First-principles data

CuPtNiAl3 (space group P4mm, No. 99) was studied in DFT-HSE06, where its calculated energy band gap equals 0.0 eV.
Sn6S5Se (space group P-3m1, No. 164) was studied in DFT-r2SCAN, where its minimum optical phonon frequency ω_min at the Γ point (imaginary modes negative) equals -69.27 cm-1.
Within PET-OMat-S (machine-learned potential), CrB-type niobium monoboride (ε_biax = +4.5% in the (010) plane, all other strains zero) (remark: without LO-TO splitting) is found to have a highest phonon wavenumber at q = 0 (without LO–TO splitting) of 506 cm-1.
Within DFT-HSE06, Li2GaBS4 (space group I-4) (remark: without LO-TO splitting) is found to have a highest phonon wavenumber at q = 0 (without LO–TO splitting) of 654 cm-1.
Within TASK, AuAlS2 (space group I-42d, No. 122) is found to have a CBM effective mass of 0.25 m_e.
Within DFT-r2SCAN, TiCo2Al2 (space group I4/mmm) is found to have a total magnetic moment per atom of 0.8 μB/atom.
Within DFT-r2SCAN, Ga3AlSb4 (space group Cm, No. 8) is found to have a cell volume per atom of 29 Å3/atom.
LiTlGeF6 (space group P312) was studied in DFT-r2SCAN, where its cell length a equals 5.125 angstrom, its lattice constant c equals 6.082 angstrom, its density equals 4.776 g/cm³ and its average nearest-neighbor distance equals 1.940 angstrom.
CaLa2Mg (space group P4/mmm, No. 123) was studied in DFT-PBEsol, where its bulk modulus B_0 equals 27 GPa.
B2PAs (space group P-4m2, No. 115) (at 8 GPa) was studied in DFT-PBEsol (remark: without LO-TO splitting), where its highest phonon wavenumber at q = 0 (without LO–TO splitting) equals 794 cm-1.
Hf4InAl (space group P-6m2, No. 187) was studied in DFT-HSE06 (remark: without LO-TO splitting), where its highest phonon wavenumber at q = 0 (without LO–TO splitting) equals 273 cm-1.
Within DFT-r2SCAN, W4NbC5 (space group Amm2, No. 38) is found to have an intrinsic resistivity at 300 K of 16 uOhm cm.
Within PET-MAD-S 1.6 (machine-learned potential), Li2MgSiSe4 (space group I-4) is found to have a ΔH_f of -1.1 eV per atom.
Within MS-PBEl, HfTi3N4 (space group Pmmm, No. 47) is found to have a calculated energy band gap of 0.0 eV.
cristobalite-type boron arsenate (space group I-4, No. 82) was studied in RS-DDH, where its calculated energy band gap equals 8.2 eV.
CoPd3Si8 (space group Pm-3m, No. 221) was studied in DFT-HSE06, where its calculated energy band gap equals 0.0 eV.
Mo2Si (space group I4/mcm, No. 140) was studied in DFT-HSE06, where its D(E) averaged from about 0.4 eV below to about 0.4 eV above E_F equals 0.554 states/eV per atom and its highest zone-center phonon frequency of the computed cell equals 474.9 cm-1.
ZrAgIn (space group F-43m, No. 216) was studied in DFT-PBEsol, where its polycrystalline longitudinal elastic wave velocity v_l equals 4.524 km/s, its polycrystalline transverse sound velocity equals 2.352 km/s and its elastic Debye temperature θ_D equals 279.7 K.
Within DFT-PBEsol, Y3LuAg2O4 (space group Amm2, No. 38) is found to have a D(E) averaged from about 0.4 eV below to about 0.4 eV above E_F of 0.200 states/eV per atom, a Hill shear modulus of 36.67 GPa, a VRH Young's modulus of 96.28 GPa, a highest zone-center phonon frequency of the computed cell of 598.5 cm-1, a mixing energy relative to Y2AgO2 and Lu2AgO2 in the I4/mmm structure of 1.702 meV/atom and a Poisson's ratio (Voigt–Reuss–Hill average) of 0.313.
Within DFT-HSE06, Sr2Co2GaGe (space group P4mm, No. 99) (at the lattice parameters of Sr2Ir2GaGe) (remark: doubtful: the cells may be in different spin or electronic states, so their differences needn't come from the stated change; without LO-TO splitting) is found to have a highest phonon wavenumber at q = 0 (without LO–TO splitting) of 252 cm-1.
Within SCAN0, In2Al2SbAs3 (space group P-4m2, No. 115) (-1.5% [001] uniaxial strain) is found to have a calculated energy band gap of 2.0 eV.
Rh2MgIn (space group P4/mmm, No. 123) was studied in DFT-PBEsol (remark: without LO-TO splitting), where its highest phonon wavenumber at q = 0 (without LO–TO splitting) equals 311 cm-1.
Within DFT-PBEsol, LiPdH (space group P4/mmm, No. 123) is found to have a phonon-limited basal-plane resistivity at 300 K of 7.456 uOhm cm, a ρ_ph(300 K) along c of 6.594 uOhm cm, a dimensionless electron–phonon coupling λ_el-ph of 0.262 and an electron mean free path at 300 K of 21.77 nm.
Within mBEEF, KBC (space group P-6m2, No. 187) (remark: doubtful) is found to have a harmonic mean of the directional hole effective masses of 0.457 m_e.